Task: estimate the r2SCAN meta-GGA result for the N_O–Zn_Cu complex in cuprite (Cu2O) (charge 0, C3v symmetry).
Answer: average distance between the defect N atom and 3 neighboring Cu atoms 1.816 angstrom and net spin magnetic moment 0 Bohr magnetons